r2SCAN run on orthorhombic Y₂Al₂Sn [Cmmm] finished: bulk elastic modulus = 68 GPa
r2SCAN+rVV10 run on trigonal W₂MoSe₄S₂ [P3m1] finished: Bader partial charge averaged over W sites = 1.16 e, Bader partial charge averaged over Mo sites = 1.34 e, Bader partial charge averaged over Se sites = -0.57 e, Bader partial charge averaged over S sites = -0.68 e
r2SCAN run on CaNi5Si3 [Cmcm] finished: reflectivity at 450 nm = 51 %, reflectivity at 550 nm = 56 %, reflectivity at 633 nm = 60 %, reflectivity at 650 nm = 59 %
r2SCAN run on tetragonal Ca₁₁Si₄O₁₈S [I4/mmm] finished: in-plane (ab) electron effective mass = 0.46 m₀, conduction-band effective mass along c = 0.53 m₀
r2SCAN+rVV10 run on triclinic C₂₀H₃₈N₂O₈ [P-1] finished: effective hole mass 6° away from the [011] direction = 4.5 m₀, effective hole mass 5° away from the [110] direction = 8.5 m₀, effective hole mass 22° away from the [1−11] direction = 20 m₀
r2SCAN run on cubic Tl₂AgScF₆ [Fm-3m] finished: ΔHf = -2.72 eV/atom
r2SCAN run on monoclinic VPd₃Au₂ [C2/m] finished: electronic DOS at the Fermi energy = 0.56 per eV per atom
r2SCAN+rVV10 run on rhombohedral NpPo [R-3m] finished: calculated band gap with SOC = 0.00 eV
r2SCAN+rVV10 run on AlZrBr7 [Pc] finished: b-axis electron effective mass = 4.5 m₀, electron mass 2° off the a-axis = 14 m₀
r2SCAN run on orthorhombic Ni₅Ga₃ [Pbam] finished: interband contribution to ε2 at 0.5 eV = 56, interband contribution to ε2 at 0.75 eV = 82, interband contribution to ε2 at 1 eV = 64, interband contribution to ε2 at 1.25 eV = 40, interband contribution to ε2 at 1.5 eV = 27, interband contribution to ε2 at 2 eV = 17
r2SCAN+rVV10 run on monoclinic Ba₃ScBi₃ [P2₁/c] finished: elastic constant C44 = 15.0 GPa, elastic constant C55 = 14.3 GPa, elastic constant C66 = 14.7 GPa, elastic constant C15 = -3.8 GPa, elastic constant C25 = 0.6 GPa, elastic constant C35 = -1.2 GPa
r2SCAN+U+rVV10 shifted to the HSE06 gap run on Cs3V2Br9 [P63/mmc] finished: long-wavelength refractive index = 1.89, high-frequency relative permittivity = 3.59, index of refraction at 589 nm = 1.97, long-wavelength birefringence = 0.008, birefringence at 589 nm = 0.013, direct-transition absorption onset at α = 1 × 10⁴ cm⁻¹ = 2.53 eV
r2SCAN+rVV10 run on K2CuSbCl6 [P1], 121Sb Mössbauer spectrum finished: isomer shift at Sb nuclei (InSb standard) = -9.66 mm/s, eQV_zz(Sb) = 2.61 mm/s, EFG tensor eigenvalue Vzz for Sb = -5.95 ×10²¹ V/m², EFG asymmetry parameter η at the Sb site = 0.48
r2SCAN run on La4IrSn [P21/m] finished: EFG tensor eigenvalue Vzz for Sn = -7.71 ×10²¹ V/m², EFG asymmetry parameter η at the Sn site = 0.72
r2SCAN run on MgZn2Al3 [Immm] finished: ρ × λ (worst axis) = 13.9 ×10⁻¹⁶ Ω m²
r2SCAN run on orthorhombic Sc₅Pt₆In [Immm] finished: Drude plasma frequency = 4.95 eV, root-mean-square Fermi velocity = 6.00 ×10⁵ m/s, ρλ = 12.8 ×10⁻¹⁶ Ω m², lowest Drude plasma frequency = 4.15 eV, maximum plasma frequency = 6.03 eV, ρλ product along the best axis = 9.12 ×10⁻¹⁶ Ω m²
r2SCAN run on SrIrIn6 [P4/mmm] finished: λ_dip (reflectance) = 720 nm, reflectivity at the dip wavelength = 48 %
r2SCAN+rVV10 run on monoclinic Ag₃RuBr₆Cl₂ [C2/m] finished: EFG tensor eigenvalue Vzz for Ru = -9.03 ×10²¹ V/m², EFG asymmetry parameter η at the Ru site = 0.36, Ru NQCC (absolute value) = 100 MHz, highest NQR transition frequency for Ru = 29.4 MHz, EFG tensor eigenvalue Vzz for Cl = -13.8 ×10²¹ V/m², EFG asymmetry parameter η at the Cl site = 0.60
r2SCAN run on tetragonal WPd₆Cu [P4/mmm] finished: elastic constant C11 = 330 GPa, elastic constant C12 = 110 GPa, elastic constant C13 = 173 GPa, elastic constant C33 = 295 GPa, elastic constant C44 = 127 GPa, elastic constant C66 = 42.3 GPa
r2SCAN run on hexagonal NaLa₃GeS₇ [P6₃] finished: ΔE(VB1–VB2) = 0.00 eV
r2SCAN+U shifted to the HSE06 gap run on monoclinic CaMoF₅ [P2₁/c] finished: refractive index (589 nm, 6° from c) = 1.53, refractive index at 589 nm nearly normal to the bc plane = 1.54, refractive index along the b axis at 589 nm = 1.55
r2SCAN run on La2Pt15Au2 [R-3m] finished: ρ × λ (worst axis) = 18.0 ×10⁻¹⁶ Ω m²
r2SCAN run on monoclinic Ca₂Pd₆BiSb [C2/m] finished: Drude plasma frequency = 3.57 eV, root-mean-square Fermi velocity = 6.00 ×10⁵ m/s, ρλ = 25.6 ×10⁻¹⁶ Ω m², lowest Drude plasma frequency = 2.38 eV, maximum plasma frequency = 4.14 eV, ρλ product along the best axis = 20.8 ×10⁻¹⁶ Ω m²
r2SCAN+U run on triclinic SnVO(PO₄) [P-1] finished: slope of Eg versus pressure = -55.7 meV/GPa, calculated bandgap volume deformation potential αV = 4.34 eV, calculated logarithmic volume derivative of the minimum direct bandgap = 4.13 eV, d(log moment)/d(log volume) = 0.06, bulk modulus (K) = 78.0 GPa